DFT results

[r2SCAN+rVV10] Zn2SiO4 with an amorphous structure, reaction Zn-O + CH3OH → Zn-OCH3 + H-O of one molecule with one Zn-O bond, typical Zn–O bond of 2.11 Å, with 4 O around the attacked Zn and 1 Si plus 3 Zn on the leaving O, at angles of 83°, 85° and 125° to the bond, reactant complex (remark: a learned potential made the glass; other bonds change too): Zn–O distance (attacked atom to leaving atom) = 2.12 angstrom, interatomic distance from the attacked Zn center to the O of the reacting molecule = 3.76 angstrom, distance between the O of the molecule and the transferred H = 1.03 angstrom, interatomic distance between the departing O and the migrating H = 4.40 angstrom